Simulation summary

When GaN (space group P63mc) with 1.39% O occupancy of the N sites (6.1×10²⁰ O atoms per cm³) (periodic dopant array, charge state q = 0, cell fixed to the undoped r2SCAN lattice, local symmetry 3m) is calculated with DFT-r2SCAN (remark: not checked against measurements), the mean nearest-neighbor distance of O is 2.026 Å, the shortest nearest-neighbor distance of O is 2.023 Å, the longest nearest-neighbor distance of O is 2.037 Å, the displacement of O from the lattice site is 0.00 Å and the mean nearest-neighbor distance of the replaced atom in the undoped host is 1.948 Å.